First-principles data

Task: estimate the HSE06 result for FeSiY2 (space group Amm2).
Answer: theoretical E_gap 0.00 eV

Q: What does r2SCAN give for Ge3Ir2Mo (space group Pmc2_1)?
A: The formation energy per atom is -0.21 eV/atom.

Task: estimate the r²SCAN+rVV10 result for FrGdPo2 (space group R-3m).
Answer: mean Bader atomic volume of francium 45.5 Å^3, mean Bader atomic volume of gadolinium 20.2 Å^3 and mean Bader atomic volume of polonium 53.1 Å^3

Task: estimate the r2SCAN result for yttrium monoselenide (YSe) (space group P6_3/mmc).
Answer: ρλ along the worst axis 48.1 ×10⁻¹⁶ Ω m²